## bare ruthenium (0001) vs. F-terminated amorphous Al2O3 (7.2 F per nm²), initial uptake of tricarbonyl(2,3-dimethylbutadiene)ruthenium with no inhibitor, precursor at 10 Pa
transition-state theory on rev-vdW-DF2//r2SCAN+rVV10 (no better than guessing on published processes) results
remark: this method missed its lab check on sticking probabilities; first steps on ideal surfaces, not a film's selectivity; one patch of a glass that a learned potential made; the slab has a lower form; this approach missed its lab check on selectivity; uptake on Ru(0001) may be too high
log10 of the uptake rate on Ru(0001) over that on fluorinated Al2O3 (150 °C): 11.6
log10 of the uptake rate on Ru(0001) over that on fluorinated Al2O3 (250 °C): 10.3
log10 of the uptake rate on Ru(0001) over that on fluorinated Al2O3 (350 °C): 9.4